{"formula": "Ba2Ga2O5", "sg": "C2/m, no. 12", "xc": "TASK", "m_e* [m_0]": 0.42}
{"formula": "Fe4Pt3CuNi", "sg": "Cm, no. 8", "xc": "DFT-r2SCAN", "remark": "doubtful: it includes the strain energy of another functional's geometry", "Fe4Pt3Ni2–Fe4Pt3Cu2 mixing energy (C2/m endmembers as reference) [meV per atom]": -0.516}
{"formula": "La2Ni2Ga(010) surface", "sg": "C2/c, no. 15", "case": "11.0 Å thick film", "xc": "vdW-DF-C09", "theoretical band gap [eV]": 0.00}
{"formula": "ZrTi2Ni9(0001) surface", "sg": "R-3m, no. 166", "case": "6.2 Å thick film", "xc": "r2SCAN+SOC", "electron work function [eV]": 4.93}